First-principles data

Fe2 H6 N2 O3 (#155) by r²SCAN => density 2.55 g/cc, E_hull (compound itself excluded from the hull) 20 meV/atom, E_coh per atom 4.03 eV/atom
As2 Au1 Pr1 (#64) by r²SCAN => density 9.16 g/cc, E_hull (compound itself excluded from the hull) 39 meV/atom, total density of states (TDOS) at EF 0.16 per eV per atom